Relaxed structures from a DFT study of Ga on As's site near the interface of Al2O3 on In0.5Ga0.5As(110)

They can include metastable forms and reference structures, such as a clean host or a free molecule. Learned potentials proposed many of the starting structures, and made any amorphous part.

A periodic cell (Al120As107Ga61H8In48O180, charge -2), relaxed in HSE06:
524
Lattice="11.849 12.4576 0 -11.849 12.4576 0 0.4713 -0.3127 30.4117" pbc="T T T"
As 1.649 4.121 0.085
As 1.605 8.222 0.185
As -4.501 8.268 0.173
As 7.36 8.263 0.174
As 1.627 16.579 0.155
As 1.61 20.691 0.193
As -10.236 12.443 0.312
As 1.614 12.43 0.315
As -4.034 16.605 0.44
As 7.801 16.608 0.443
Ga 3.089 6.185 0.465
Ga 3.073 18.644 0.493
Ga -2.962 6.466 0.673
Ga -2.914 10.032 0.723
Ga 8.937 10.033 0.724
Ga -2.78 14.372 0.656
Ga 9.063 14.372 0.659
Ga -2.953 18.917 0.67
Ga -9.141 10.303 0.842
Ga 2.707 10.282 0.839
As -4.108 12.284 0.821
As 7.733 12.282 0.821
Ga 2.73 14.545 0.892
Ga -9.096 14.555 0.858
H -3.294 12.295 2.102
H 8.544 12.301 2.104
In 0.236 4.125 2.318
In 0.268 8.197 2.45
In 0.209 16.579 2.37
In 0.261 20.677 2.448
In -5.816 8.214 2.458
In 6.048 8.193 2.461
In 0.151 12.343 2.504
In -11.692 12.367 2.507
In -5.749 16.611 2.501
In 6.092 16.61 2.506
As -1.37 2.036 2.632
As -1.421 6.183 2.554
As 4.423 6.152 2.561
As -1.405 10.222 2.637
As 4.382 10.231 2.622
As -7.467 10.256 2.626
As -1.368 14.478 2.639
As -7.4 14.562 2.611
As 4.443 14.554 2.629
As 4.42 18.615 2.579
As -1.415 18.652 2.564
As -1.405 22.703 2.637
In -6.017 12.388 2.698
In 5.816 12.367 2.688
As 1.643 4.093 4.543
Ga -2.846 6.172 4.635
As -4.257 8.225 4.573
As 1.718 8.176 4.628
As 7.622 8.222 4.573
As -10.146 12.385 4.636
As 1.705 12.362 4.632
As -4.213 16.535 4.622
As 1.674 16.548 4.585
As 7.64 16.534 4.61
Ga -2.84 18.612 4.633
As 1.719 20.656 4.626
Ga 3.113 6.097 4.657
Ga -8.805 10.294 4.724
Ga -2.868 10.279 4.654
Ga 3.045 10.26 4.721
Ga 8.98 10.288 4.654
As -4.253 12.363 4.66
As 7.564 12.36 4.654
Ga -2.872 14.449 4.654
Ga 8.972 14.432 4.656
Ga -8.801 14.508 4.697
Ga 3.043 14.475 4.704
Ga 3.106 18.587 4.664
In 0.097 -0.062 6.722
As -1.521 1.992 6.7
In 0.139 4.054 6.744
As -1.519 6.11 6.69
As 4.45 6.147 6.721
In -5.819 8.204 6.692
In 0.084 8.172 6.688
In 6.04 8.191 6.673
As -1.498 10.275 6.707
In 0.091 12.355 6.702
As -7.42 14.42 6.748
As -1.508 14.428 6.725
In -5.846 16.508 6.703
In 0.079 16.512 6.673
In 6.049 16.509 6.709
As -1.507 18.59 6.718
As 4.443 18.575 6.729
In 0.078 20.67 6.67
As -1.498 22.762 6.707
As -7.408 10.282 6.757
As 4.442 10.277 6.754
In -5.823 12.375 6.761
In 6.019 12.362 6.776
As 4.425 14.447 6.758
Ga 1.678 4.045 8.764
Ga -2.849 6.12 8.795
Ga 2.985 6.058 8.759
As -4.231 8.194 8.777
As 1.692 8.213 8.75
As 7.616 8.196 8.777
Ga -8.825 10.253 8.804
Ga -2.871 10.278 8.776
Ga 3.025 10.276 8.8
Ga 8.978 10.273 8.776
As -10.154 12.323 8.794
As -4.242 12.348 8.845
As 7.608 12.35 8.845
As 1.67 12.362 8.793
Ga -2.88 14.423 8.812
Ga 3.023 14.436 8.818
Ga 9.004 14.411 8.811
Ga -8.877 14.484 8.82
As -4.251 16.489 8.798
As 1.649 16.499 8.781
As 7.628 16.49 8.797
Ga -2.886 18.566 8.797
Ga 3.031 18.563 8.766
As 1.666 20.632 8.753
In 0.129 4.013 10.78
As 4.442 6.125 10.796
In 0.079 8.156 10.81
As 4.435 10.25 10.846
As -1.523 10.251 10.846
As 4.434 18.554 10.8
In 0.072 20.655 10.832
As -1.525 22.737 10.847
As -1.537 1.966 10.927
As -1.527 6.079 10.899
In -5.833 8.179 10.852
In 6.027 8.167 10.871
As -7.413 10.256 10.85
In 0.083 12.325 10.882
In 5.989 12.345 10.912
In -5.846 12.356 10.934
In 11.938 12.364 10.864
As -7.449 14.38 10.899
As -1.525 14.402 10.903
As 4.394 14.413 10.892
In -5.884 16.465 10.866
In 0.075 16.474 10.889
In 6.011 16.467 10.858
As -1.516 18.558 10.879
Ga 3.086 6.065 12.837
Ga 3.076 18.558 12.845
Ga -2.947 6.077 12.91
As 1.717 8.156 12.865
Ga 3.117 10.22 12.932
Ga -8.732 10.254 12.937
Ga -2.975 10.28 12.855
Ga 8.871 10.288 12.856
As -10.124 12.308 12.944
As 1.725 12.287 12.948
As 1.724 16.478 12.943
Ga -2.941 18.513 12.921
As 1.714 20.639 12.874
As 1.702 4.015 12.95
As -4.296 8.163 12.972
As 7.583 8.158 12.974
Ga -8.769 14.409 12.999
Ga -2.919 14.388 12.976
Ga 3.07 14.382 12.999
Ga 8.919 14.365 12.964
As -4.314 16.456 12.978
As 7.541 16.458 12.983
As -4.324 12.343 13.055
As 7.489 12.337 13.052
In -0.033 8.15 14.791
As -1.591 10.212 14.844
In -0.045 20.629 14.8
As -1.596 22.693 14.846
As -1.526 6.025 14.941
In 0.011 12.25 14.916
In 11.864 12.269 14.908
As -1.52 18.491 14.946
As -1.407 1.961 14.953
In 0.171 4.021 15.034
As 4.333 6.084 14.973
As 4.48 10.245 15.04
As -7.369 10.266 15.046
As -1.396 14.411 14.959
In 0.159 16.482 15.03
As 4.33 18.55 14.967
In -5.874 8.133 15.071
In 5.986 8.113 15.067
As 4.422 14.376 15.14
In -5.896 16.471 15.095
In 5.949 16.475 15.081
As -7.424 14.375 15.154
In 6.161 12.345 15.363
In -5.675 12.363 15.363
Ga 2.539 6.317 16.667
Ga 2.537 18.787 16.661
Ga -9.099 9.937 16.765
Ga 2.753 9.915 16.76
Ga -2.893 10.24 16.929
Ga 8.951 10.242 16.932
As 7.853 16.291 16.948
Ga -2.869 6.014 17.002
As -10.197 12.213 16.982
As 1.666 12.205 16.971
Ga -9.039 14.394 17.029
Ga 2.806 14.393 17.015
As -3.984 16.285 16.957
Ga -2.868 18.468 17.012
As 1.06 8.182 17.076
As 1.062 20.651 17.077
As -4.278 8.061 17.19
As 7.574 8.058 17.193
Ga -2.344 14.265 17.232
Ga 9.485 14.265 17.214
As 1.449 4.133 17.344
As 1.457 16.597 17.322
As -4.026 12.406 17.447
As 7.809 12.405 17.446
H -8.365 9.477 18.22
H 3.486 9.479 18.218
O 3.542 6.654 18.261
O -1.482 9.98 18.302
H -4.734 16.331 18.271
H 7.104 16.337 18.262
O 3.543 19.112 18.254
O -1.485 22.433 18.301
O -1.166 2.765 18.442
O -1.14 15.242 18.445
O -1.912 5.522 18.834
O -1.906 17.988 18.84
O -8.441 13.918 18.922
O 3.407 13.924 18.908
Al -0.59 4.362 19.021
Al -0.572 16.843 19.041
O -1.364 12.907 19.065
O 10.475 12.893 19.08
O -6.874 16.568 19.127
O 4.979 16.568 19.12
Al -0.822 11.331 19.215
Al 11.03 11.323 19.214
Al -9.73 12.6 19.321
Al 2.119 12.603 19.311
Al 3.809 5.367 19.402
Al 3.862 7.999 19.375
Al 3.816 17.826 19.396
Al 3.864 20.458 19.369
Al -4.778 8.475 19.635
Al 7.068 8.477 19.639
O -6.582 9.096 19.597
O 5.264 9.097 19.601
Al -2.081 9.121 19.748
O -3.764 9.898 19.701
O 8.083 9.9 19.7
Al -2.085 21.577 19.749
O 0.825 11.185 19.781
O 0.825 23.634 19.786
Al -0.703 1.795 19.946
O -3.054 7.68 19.879
Al -0.696 14.263 19.946
O -3.061 20.139 19.885
Al -7.835 15.193 19.986
Al 4.016 15.194 19.975
O -5.547 11.61 20.095
O 6.303 11.609 20.097
O 2.804 4.145 20.235
Al -2.839 6.043 20.249
O -8.592 11.272 20.226
O 3.257 11.28 20.223
O 2.802 16.606 20.221
O 1.106 1.374 20.269
O 2.308 8.389 20.323
O 1.111 13.837 20.264
Al -2.845 18.502 20.251
O 2.304 20.834 20.318
O 4.557 6.638 20.415
Al -6.932 10.635 20.393
Al 4.915 10.639 20.395
O -5.912 14.806 20.436
O 5.94 14.805 20.428
Al -5.618 16.527 20.382
Al 6.237 16.525 20.375
O 0.724 18.194 20.431
O 4.563 19.095 20.406
O -4.495 5.418 20.52
O 0.741 5.753 20.455
Al 1.94 10.114 20.547
O -4.499 17.876 20.522
Al 1.941 22.562 20.548
O -0.904 3.609 20.703
O -0.544 8.558 20.697
O -0.905 16.067 20.711
O -0.547 21.009 20.694
O 10.098 10.743 20.782
O -1.75 10.751 20.78
Al -3.724 11.236 20.765
Al 8.13 11.235 20.767
Al -5.516 13.181 20.776
Al 6.338 13.181 20.773
Al 0.827 7.431 20.908
Al 0.819 19.877 20.893
O -3.786 13.024 21.123
O 8.066 13.024 21.125
O -5.102 7.98 21.414
O 6.742 7.982 21.418
Al 1.677 4.661 21.491
Al 1.674 17.113 21.48
Al -5.944 6.396 21.556
Al 5.901 6.397 21.562
O -1.164 13.679 21.696
O 10.686 13.682 21.703
O -8.303 14.634 21.67
O 3.55 14.637 21.66
Al 1.853 1.822 21.79
Al 1.859 14.277 21.787
O -1.994 5.949 21.864
O -6.442 17.042 21.875
O 5.409 17.04 21.868
O -2.001 18.406 21.864
Al -0.634 9.968 21.981
Al -0.631 22.423 21.981
O -6.841 10.213 22.15
O -6.602 12.898 22.082
O 5.251 12.903 22.081
Al -1.593 4.221 22.225
O 1.228 9.983 22.164
O 5.005 10.219 22.154
Al -2.815 13.9 22.241
Al 9.034 13.902 22.243
Al -1.604 16.679 22.226
O 1.23 22.434 22.164
O -4.071 10.524 22.404
O 7.776 10.525 22.406
O 1.145 3.239 22.514
O 1.149 15.695 22.508
Al -5.356 9.279 22.567
Al 6.49 9.282 22.571
O -3.078 15.631 22.612
O 8.777 15.635 22.613
O 2.629 5.472 22.733
O 0.596 7.13 22.733
O 2.629 17.929 22.718
O 0.592 19.572 22.718
Al -1.193 7.18 22.995
O -10.419 12.993 22.962
O 1.43 12.993 22.957
Al -7.027 14.461 22.987
Al 4.825 14.466 22.979
Al -1.196 19.636 22.991
O 5.177 6.649 23.144
Al -0.364 12.905 23.059
Al 11.485 12.905 23.065
O 5.176 19.106 23.135
O -1.406 8.909 23.194
O -1.402 21.364 23.195
Al 4.327 5.073 23.326
O -0.782 11.267 23.302
O 11.069 11.265 23.301
Al -7.072 11.643 23.263
Al 4.779 11.651 23.265
Al 4.327 17.53 23.317
O -0.694 4.409 23.723
Al 1.98 9.699 23.733
O -2.886 12.927 23.718
O 8.965 12.928 23.72
O -0.695 16.865 23.715
Al 1.983 22.153 23.733
Al 1.977 6.66 23.923
O 2.907 8.222 23.859
O -5.384 14.465 23.876
O 6.47 14.472 23.872
Al 1.976 19.112 23.912
O 2.904 20.673 23.852
Al -3.873 11.423 23.955
Al 7.978 11.423 23.956
O -7.554 15.912 24.032
O 4.293 15.912 24.025
O -8.637 10.941 24.145
O 3.204 10.953 24.145
Al -4.227 15.791 24.107
Al 7.628 15.799 24.105
O -5.684 8.75 24.194
O 6.163 8.754 24.198
O -5.569 11.733 24.201
O 6.282 11.743 24.203
O -7.744 13.228 24.16
O 4.104 13.237 24.154
Al 0.49 3.025 24.303
Al 0.488 15.479 24.291
O -0.646 1.588 24.374
Al 4.542 7.681 24.409
O -0.648 14.045 24.366
Al 4.542 20.137 24.401
Al -9.487 13.047 24.487
Al 2.363 13.04 24.483
O -1.703 6.731 24.616
Al -1.115 10.068 24.601
O -1.705 19.187 24.612
Al -1.113 22.524 24.601
O -4.904 17.238 24.651
O 6.943 17.241 24.651
O 2.084 2.267 24.947
O 3.621 6.058 24.911
O 0.712 9.72 24.923
O 2.081 14.721 24.944
O 3.621 18.511 24.901
O 0.713 22.174 24.922
O -2.965 10.314 24.958
O 8.885 10.314 24.959
Al -2.319 13.773 25.228
Al 9.531 13.777 25.23
Al -0.59 5.361 25.263
Al -5.813 13.184 25.26
Al 6.051 13.199 25.254
O -3.009 15.407 25.349
Al -0.592 17.818 25.254
O 0.925 6.427 25.397
O 8.841 15.412 25.35
O 0.926 18.88 25.39
Al -8.141 15.282 25.566
Al 3.709 15.275 25.556
O 0.266 16.324 25.85
O 0.272 3.869 25.864
Al -5.28 8.521 25.91
Al 6.571 8.521 25.914
Al -8.52 11.065 25.988
Al 3.326 11.063 25.991
O -9.786 12.295 26.046
O 2.063 12.297 26.047
O -4.11 12.971 25.955
O 7.744 12.977 25.956
O -4.306 7.028 26.074
Al -2.556 7.049 26.146
O -7.012 8.192 26.123
O 4.839 8.192 26.131
O -4.304 19.484 26.073
Al -2.554 19.506 26.146
O -6.908 11.478 26.306
O 4.937 11.465 26.307
O -6.82 14.291 26.327
O 5.03 14.288 26.323
Al -4.982 17.786 26.285
Al 6.866 17.788 26.286
O -1.064 10.339 26.374
O -1.062 22.792 26.374
Al 3.796 5.64 26.641
Al 3.796 18.095 26.632
O 3.007 4.016 26.732
O 3.009 16.469 26.723
O -1.629 18.124 26.749
O -1.638 5.664 26.751
O 2.531 9.739 26.832
Al 0.664 9.972 26.776
Al -2.849 10.12 26.781
Al 9.001 10.119 26.782
O 2.534 22.196 26.828
Al 0.666 22.427 26.774
O -4.694 9.838 26.919
O 7.157 9.836 26.924
O -1.741 13.905 26.874
O 10.104 13.908 26.878
O 5.388 5.458 27.066
Al 1.197 6.848 27.145
O 5.386 17.919 27.067
Al 1.197 19.3 27.138
Al -2.848 15.53 27.154
Al 9 15.532 27.157
Al 1.34 16.148 27.25
Al 1.342 3.696 27.279
O -2.383 8.39 27.269
O -2.382 20.845 27.27
O 2.914 6.992 27.429
O 2.914 19.447 27.423
Al 3.753 8.593 27.515
O -4.104 16.782 27.479
O 7.741 16.782 27.48
Al 3.753 21.049 27.509
O 0.311 8.303 27.58
O 0.315 20.755 27.578
Al -6.077 10.752 27.682
Al 5.772 10.751 27.683
Al -3.914 12.823 27.718
Al 7.938 12.824 27.719
O 0.953 1.991 27.815
Al -10.079 12.798 27.836
Al 1.771 12.8 27.833
O 0.958 14.456 27.817
O 0.752 5.306 27.948
O 0.762 17.751 27.941
O -2.761 11.493 27.965
O 0.508 11.481 27.956
O 9.089 11.492 27.964
O 0.509 23.933 27.955
Al -6.874 13.686 28.071
Al 4.974 13.684 28.069
Al -0.751 1.878 28.247
O -8.438 13.023 28.241
O 3.411 13.022 28.242
Al -0.749 14.336 28.244
O -1.431 3.531 28.314
Al -0.982 5.234 28.343
O -5.55 12.355 28.282
O 6.3 12.355 28.279
O -3.786 14.467 28.269
O 8.06 14.469 28.271
O -1.429 15.988 28.307
Al -0.974 17.688 28.341
O -7.086 9.595 28.47
O 4.763 9.596 28.478
Al -1.176 8.272 28.614
Al -1.173 20.727 28.615
Al -1.118 11.501 28.783
Al 10.734 11.499 28.782
Al -4.879 15.792 28.853
Al 6.965 15.792 28.854
O -6.399 15.045 29.004
O 5.444 15.046 28.999
O -1.34 6.627 29.336
O -1.327 19.079 29.337
O -1.269 9.831 29.476
O -1.144 13.184 29.493
O 10.701 13.18 29.492
O -1.267 22.287 29.475
H 4.627 5.903 29.718
H 4.609 18.336 29.744
